crystal  space group  system  method  remark  result
Cd₄TeSSe₂  #156  (1,1) superlattice  PBE+D3(BJ)  -  elastic constant C44 8.06 GPa; Poisson's ratio (Hill average) 0.395; longitudinal speed of sound in a polycrystal 3.382 km/s; transverse speed of sound in a polycrystal 1.408 km/s; elastic Debye temperature 153.4 K
Hg2SiGeN4  P3m1  1 + 1 superlattice  MACE-MPA-0 (machine-learned potential)  -  elastic constant C44 34.28 GPa
HfTiPdZn  #123  (2,2) superlattice  MACE-MPA-0 (machine-learned potential)  -  elastic constant C44 58.47 GPa
VCrMo₂N₄  #164  (1,1) superlattice  MACE-MPA-0 (machine-learned potential)  -  elastic constant C44 174.4 GPa; Poisson's ratio (Hill average) 0.302; longitudinal speed of sound in a polycrystal 8.913 km/s; transverse speed of sound in a polycrystal 4.744 km/s; elastic Debye temperature 748.7 K
Hf₃Zr₃C₂N₂  #155  (1,1) superlattice  MACE-MPA-0 (machine-learned potential)  -  elastic constant C44 91.02 GPa; highest zone-centre vibration of the computed cell 535.3 cm⁻¹
Zr₂SnSiO₈  #119  -  MACE-MPA-0 (machine-learned potential)  -  elastic constant C44 48.22 GPa; highest zone-centre vibration of the computed cell 902.9 cm⁻¹; Poisson's ratio (Hill average) 0.352; longitudinal speed of sound in a polycrystal 7.418 km/s; transverse speed of sound in a polycrystal 3.541 km/s; elastic Debye temperature 509.1 K
HfZrW2N4  P-3m1  1 + 1 superlattice  SevenNet-0 (machine-learned potential)  -  elastic constant C44 70.31 GPa; Poisson's ratio (Hill average) 0.382; longitudinal speed of sound in a polycrystal 6.229 km/s; transverse speed of sound in a polycrystal 2.723 km/s; elastic Debye temperature 413.9 K
NbCrAlC  P63mc  -  PET-OMat-S (machine-learned potential)  -  elastic constant C44 124.0 GPa; Poisson's ratio (Hill average) 0.221; longitudinal speed of sound in a polycrystal 7.128 km/s; transverse speed of sound in a polycrystal 4.264 km/s; elastic Debye temperature 595.8 K
GeSSe  P3m1  -  PBE+D3(BJ)  -  elastic constant C44 10.93 GPa; highest zone-centre vibration of the computed cell 346.9 cm⁻¹; Poisson's ratio (Hill average) 0.266
WZ gallium arsenide  -  -  GGA-PBE  -  elastic constant C44 32.40 GPa
SrPd2AsP  I4mm  -  MACE-MPA-0 (machine-learned potential)  -  elastic constant C44 36.38 GPa; highest zone-centre vibration of the computed cell 229.1 cm⁻¹; Poisson's ratio (Hill average) 0.340; longitudinal speed of sound in a polycrystal 4.149 km/s; transverse speed of sound in a polycrystal 2.044 km/s; elastic Debye temperature 255.3 K
MoWS₂Se₂  #187  (1,1) superlattice  PET-OMAD-S+D3(BJ) (machine-learned potential)  -  elastic constant C44 29.11 GPa; highest zone-centre vibration of the computed cell 452.5 cm⁻¹; Poisson's ratio (Hill average) 0.230
In₄P₂SbAs  #115  (1,1) superlattice  GGA-PBE  doubtful  elastic constant C44 31.42 GPa; Poisson's ratio (Hill average) 0.305; Vickers hardness (empirical estimate) 3.339 GPa; longitudinal speed of sound in a polycrystal 3.957 km/s; transverse speed of sound in a polycrystal 2.096 km/s; elastic Debye temperature 225.5 K
ScInGaAlO₆  #146  (1,1) superlattice  SevenNet-0 (machine-learned potential)  -  elastic constant C44 62.72 GPa; highest zone-centre vibration of the computed cell 636.0 cm⁻¹; Poisson's ratio (Hill average) 0.310; longitudinal speed of sound in a polycrystal 6.928 km/s; transverse speed of sound in a polycrystal 3.635 km/s; elastic Debye temperature 547.3 K
Mg₂PI  #160  -  SevenNet-l3i5 (machine-learned potential)  -  elastic constant C44 7.17 GPa; highest zone-centre vibration of the computed cell 419.4 cm⁻¹
CdZn₃SeSTe₂  #156  (1,1) superlattice  LDA  doubtful  elastic constant C44 18.42 GPa; Poisson's ratio (Hill average) 0.353; longitudinal speed of sound in a polycrystal 3.863 km/s; transverse speed of sound in a polycrystal 1.843 km/s; elastic Debye temperature 211.3 K
In₂Al₂SSe₃  #156  -  PET-OMat-S+D3(BJ) (machine-learned potential)  -  elastic constant C44 10.04 GPa; highest zone-centre vibration of the computed cell 374.9 cm⁻¹
HfCo₂Ge  #123  -  MACE-MPA-0 (machine-learned potential)  -  elastic constant C44 56.66 GPa; highest zone-centre vibration of the computed cell 189.4 cm⁻¹
WGeSi  I4mm  -  PET-OMAD-S (machine-learned potential)  -  elastic constant C44 152.9 GPa; highest zone-centre vibration of the computed cell 355.4 cm⁻¹
MoWRu₄Co₂  #187  (1,1) superlattice  MACE-MPA-0 (machine-learned potential)  -  elastic constant C44 94.12 GPa
Cd₃HgS₂Te₂  #156  -  Stillinger-Weber (force field)  -  elastic constant C44 23.14 GPa; highest zone-centre vibration of the computed cell 348.9 cm⁻¹; Poisson's ratio (Hill average) 0.290; longitudinal speed of sound in a polycrystal 3.612 km/s; transverse speed of sound in a polycrystal 1.963 km/s; elastic Debye temperature 212.1 K
TaSnC₂  #186  -  PET-MAD-S 1.6 (machine-learned potential)  -  elastic constant C44 52.19 GPa; highest zone-centre vibration of the computed cell 687.9 cm⁻¹
WSiC₂  #186  -  PET-OMat-S (machine-learned potential)  -  elastic constant C44 67.68 GPa
LaTeF  #186  -  PET-MAD-S 1.6 (machine-learned potential)  -  elastic constant C44 10.09 GPa; highest zone-centre vibration of the computed cell 233.3 cm⁻¹; Poisson's ratio (Hill average) 0.325